Simulation summary

According to DFT-PBEsol, VSiO2 [R-3m] has a ρ of 4.845 g/cc, a mean nearest-neighbor separation of 1.850 Å, a lattice constant a of 2.677 Å, a c-axis lattice parameter of 18.39 Å and an average of the 2 shortest interatomic distances from the Si site of 1.801 Å.
At the r²SCAN+D3(BJ) level, C<sub>12</sub>H<sub>12</sub>N<sub>2</sub>Te<sub>2</sub> [No. 2] (under an applied pressure of 6 GPa) shows a directionally averaged hole effective mass (harmonic mean) of 0.798 m_e.
At the hybrid DFT (HSE06) level, O6 Sr2 Ta1 Zr1 [No. 225] (-1.5% [110] uniaxial strain) shows an average DOS within approximately ±0.2 eV of the Fermi level of 0.175 states/eV per atom.
According to r²SCAN50, Li2 Nb2 Se1 Te3 [No. 156] (under an applied pressure of 4 GPa) has a theoretical lowest direct bandgap of 3.198 eV.
At the DFT-PBEsol level, Ga2PtNiN [P4/mmm] (at 10 GPa) shows a bulk elastic modulus of 214 GPa.
According to DFT-PBEsol, Co1 Ir1 Nb2 [No. 31] (biaxial ε<sub>∥</sub> = -3%, (010) plane) has an average volume per atom of 15.1 A^3/atom.
At the r²SCAN+rVV10 level, Mg3 Pd12 W1 [No. 123] (under an applied pressure of 12 GPa) shows an average DOS within approximately ±0.4 eV of the Fermi level of 0.658 states/eV per atom.
According to GFN1-xTB (tight binding), Se8 Ta1 W3 [No. 44] has an average volume per atom of 18.5 A^3/atom.